{"formula": "IO6PbSc", "sg": "P312, no. 149", "xc": "r2SCAN+rVV10", "electron effective mass [electron masses]": 0.76}
{"formula": "Ag3Pt5", "sg": "R-3m, no. 166", "xc": "MACE-MPA-0 (machine-learned potential)", "formation energy [eV per atom]": -0.01}